First-principles data

PBEsol gives Pt2Pd2GeNi in Pmmm (on the lattice of Pt2Pd2GeSi) a mean distance to the nearest neighbour of 2.482 Å and a mean distance from the Ni site to its 8 nearest neighbours of 2.494 Å.